Calculated properties

Crystal & Case & Method & Remark & Result \\
\hline
O interstitial near the amorphous SiO$_2$/amorphous InGaZnO$_4$ interface & d = 1.6 Å from interface 2 into a-SiO$_2$, bonding: 2 O (q = +2), 2 Si (q = -2) & HISS & one site in one model; not converged with the cell's size; its depth differs with its charge; the same calculation in HSE06 missed its lab check & E(+1/0) − E$_V$, with E$_V$ of amorphous InGaZnO$_4$ 0.06 eV \\
defect complex of an oxygen vacancy and an added sulfur atom near the a-Al$_2$O$_3$/a-InGaZnO$_4$ heterointerface & a-InGaZnO$_4$ side of interface 1, d = 0.2 Å & HISS & one site in one model; one charge is only metastable; the glass itself may hold the carrier; includes a wider rearrangement of the stack; the same calculation in HSE06 missed its lab check & E(+4/+3) − E$_V$, with E$_V$ of amorphous InGaZnO$_4$ 3.65 eV \\